hexagonal Gd3CoAl3Ge2 [P-62m]; r2SCAN; elastic tensor component C11 158 GPa; elastic tensor component C12 45.1 GPa; elastic tensor component C13 58.4 GPa; elastic tensor component C33 180 GPa; elastic tensor component C44 96.8 GPa
tetragonal K2NaCrO4 [I-4]; r2SCAN+U; elastic tensor component C16 -0.6 GPa
AgVO3·H2O [Pnma]; r2SCAN+rVV10; elastic tensor component C11 27.0 GPa; elastic tensor component C12 30.2 GPa; elastic tensor component C13 11.2 GPa; elastic tensor component C22 122 GPa; elastic tensor component C23 20.2 GPa; elastic tensor component C33 47.9 GPa
monoclinic TiTaO4 [Pc]; r2SCAN+U; elastic tensor component C11 287 GPa; elastic tensor component C12 174 GPa; elastic tensor component C13 159 GPa; elastic tensor component C22 311 GPa; elastic tensor component C23 140 GPa; elastic tensor component C33 319 GPa